First-principles data

tetragonal NbNa2CsSe4 (I-42m) by PBE -> E_f -1.04 eV atom⁻¹
hexagonal InCu3PtTm (P63/mmc) by r2SCAN -> E_f -0.41 eV atom⁻¹
hexagonal PbRhHo (P-62m) by PBE -> E_f -0.64 eV atom⁻¹
orthorhombic RhCaSrH5 (Imm2) by r2SCAN -> E_f -0.66 eV atom⁻¹
hexagonal ThNa2F6 (P-62m) by r2SCAN -> E_f -3.83 eV atom⁻¹
orthorhombic Mn3CuKS4 (Cmme) by r2SCAN -> E_f -0.88 eV atom⁻¹
monoclinic C2Cl4F2 (C2/m) by r2SCAN+rVV10 -> E_f -0.79 eV atom⁻¹
tetragonal Mo2FeCdO8 (I-4) by r2SCAN+U -> E_f -1.81 eV atom⁻¹
K4NaAl5Te10 (I4/m) by HSEsol -> E_f -0.90 eV atom⁻¹
CoMoCl5 (P-1) by r2SCAN+rVV10 -> E_f -1.12 eV atom⁻¹
tetragonal BeGeN2 (I-42d) by r2SCAN -> E_f -0.76 eV atom⁻¹
trigonal HfLi2P2 (P-3m1) by r2SCAN -> E_f -1.07 eV atom⁻¹
cubic ScTl2KF6 (Fm-3m) by HSE06 -> E_f -2.98 eV atom⁻¹
NiThI6 (R3) by r2SCAN+rVV10 -> E_f -0.95 eV atom⁻¹
rhombohedral Li4NCl (R-3m) by r2SCAN+rVV10 -> E_f -1.03 eV atom⁻¹
monoclinic MnCsCl4 (P21/c) by r2SCAN+U -> E_f -1.62 eV atom⁻¹
orthorhombic SrTl2SiS4 (Ama2) by PBE -> E_f -0.94 eV atom⁻¹
tetragonal RuNiUSi2 (P4/nmm) by r2SCAN -> E_f -0.74 eV atom⁻¹
tetragonal SnCdK2Te4 (I-42m) by r2SCAN -> E_f -0.79 eV atom⁻¹
rhombohedral Co17Lu2 (R-3m) by r2SCAN -> E_f -0.09 eV atom⁻¹
tetragonal Cr2BeO7 (P42/m), spin-unpolarized by r2SCAN+U -> E_f -1.80 eV atom⁻¹
NaInPb (P4/nmm) by r2SCAN -> E_f -0.21 eV atom⁻¹
trigonal Be2WC2 (P-3m1) by r2SCAN -> E_f -0.16 eV atom⁻¹
Rb4(O2)3 (R3c) by r2SCAN -> E_f -1.02 eV atom⁻¹; vs expt.: Rb2O3 (I-43d): formation enthalpy -527 kJ/mol (298.15 K)
triclinic NaRbCsAs7 (P1) by r2SCAN -> E_f -0.39 eV atom⁻¹
tetragonal BiLa4KSe8 (I-4) by r2SCAN -> E_f -1.89 eV atom⁻¹
Tl2ThUO6 (Fm-3m) by r2SCAN+U -> E_f -2.79 eV atom⁻¹
alpha-SnSe (Pnma) by optB86b-vdW -> E_f -0.47 eV atom⁻¹; vs expt.: formation enthalpy -21.5 kcal/mol (298 K)
defect stannite In2HgTe4 by PBE -> E_f -0.17 eV atom⁻¹
Pt3Pb4Bi (P63/mmc) by r2SCAN -> E_f -0.23 eV atom⁻¹
monoclinic YLi5O4 (C2/m) by r2SCANh -> E_f -2.43 eV atom⁻¹
trigonal Hg2TlSbTe4 (P-3m1) by r2SCAN+rVV10 -> E_f -0.15 eV atom⁻¹